When Ag2BaAs2 [No. 123] is calculated with DFT (r2SCAN), the lowest Γ-point phonon frequency excluding acoustic modes (imaginary reported as negative) is 72.73 cm^-1.
When BiSeI [C2/m] is calculated with PET-OMAD-S+D3(BJ) (machine-learned potential), the lowest Γ-point phonon frequency excluding acoustic modes (imaginary reported as negative) is 37.76 cm^-1.
When GaTiSc2 [No. 123] is calculated with hybrid DFT (HSE06), the lowest Γ-point phonon frequency excluding acoustic modes (imaginary reported as negative) is 152.4 cm^-1.
We ran DFT (r2SCAN) on Au5Pt [No. 65] and found that its lowest Γ-point phonon frequency excluding acoustic modes (imaginary reported as negative) is 69.29 cm^-1.
When ordered Mg0.5Zn0.5Se [No. 160] (under biaxial strain of +1.5% in the (0001) plane) is calculated with DFT (PBEsol), the lowest Γ-point phonon frequency excluding acoustic modes (imaginary reported as negative) is 51.79 cm^-1, the lattice thermal conductivity (κ_xx + κ_yy + κ_zz)/3 at 300 K is 10.32 W/(m·K), the 300 K lattice thermal conductivity (LTC) transverse to the c axis is 10.90 W/(m·K), the lattice thermal conductivity parallel to c (300 K) is 9.173 W/(m·K) and the mean κ_lat of the monoisotopic crystal at T = 300 K is 10.82 W/(m·K).
We ran SevenNet-0 (machine-learned potential) on WTaGe2Si2 [Cm] and found that its lowest Γ-point phonon frequency excluding acoustic modes (imaginary reported as negative) is 88.73 cm^-1.
We ran DFT (PBEsol) on ThCdRb2Se4 [No. 10] and found that its lowest Γ-point phonon frequency excluding acoustic modes (imaginary reported as negative) is 36.37 cm^-1, its average high-frequency dielectric constant is 6.011 and its direction-averaged n(0) is 2.452.
When Ge5Si3C2 [R3m] is calculated with PET-MAD-S 1.6 (machine-learned potential), the lowest Γ-point phonon frequency excluding acoustic modes (imaginary reported as negative) is 52.41 cm^-1.